DFT results

Na₃Er₂SbTe₆ (C2/m) | r²SCAN+rVV10 | effective mass m_n* for electrons 13° away from [101] 0.80 m_e | effective mass m_n* for electrons 11° away from [10−1] 1.0 m_e | b-axis electron effective mass 1.2 m_e
La₂WMoC₃ (Cm) | r2SCAN (remark: metallic, and in good metals electrons carry most of the heat) | B/G 1.79 | compressional wave velocity 5.31 km/s | transverse elastic wave velocity v_t 3.01 km/s | mean acoustic wave velocity 3.34 km/s | T_D 391 K | minimum phonon thermal conductivity 0.97 W/(m·K)
PbVI₄ (C2/m) | r²SCAN+U+rVV10 shifted to the HSE06 gap | index of refraction at 42° to the a-axis for a wavelength of 589 nm 2.37 | refractive index for 589 nm light polarised parallel to the b-axis 2.47 | n (λ = 589 nm, E at 11° to c) 2.56
Mg2CuAuAs2 (Pm) | r2SCAN | average volume of magnesium atoms by Bader partitioning 6.1 Å^3 | average volume of copper atoms by Bader partitioning 17.3 Å^3 | average volume of gold atoms by Bader partitioning 27.4 Å^3 | average volume of arsenic atoms by Bader partitioning 27.1 Å^3